cubic CaSiO3 perovskite in Pm-3m, No. 221, biaxially strained by -1.5% in the (001) plane by SevenNet-0 (machine-learned potential) => energy relative to the unstrained cell 4.194 meV/atom, mean in-plane stress, positive in tension -4.838 GPa
Ru4WTi5 in P4/mmm, No. 123 by MACE-MPA-0 (machine-learned potential) => lowest optical phonon at the zone centre (negative if imaginary) 58.44 cm⁻¹
Zr2OF5 in Imm2, No. 44, same cell size and shape as Ti2OF5 by DFT-PBEsol => density of states within about 0.2 eV of the Fermi level 0.641 states/eV per atom
C14H8Se2 in P2_1/c, No. 14, same cell size and shape as C14H8S2 by HSE06+D3(BJ) (remark: doubtful) => hole mass (harmonic mean over directions) 3.878 m_e
MoMnP2 in P6_3/mmc, No. 194 by DFT-PBEsol (remark: without LO-TO splitting) => highest zone-center phonon 417 cm-1
FeCoSi in P63/mmc by PET-OMat-S (machine-learned potential) => bulk modulus 177 GPa
MnGeI4 in C2/m, No. 12 by r²SCAN+rVV10 => bulk modulus 19 GPa
langasite Ba3Fe3Si2TaO14, 120° spin structure by DFT-PBEsol => largest spin moment on one atom 3.859 μB, energy relative to the parallel start -63.96 meV per Fe atom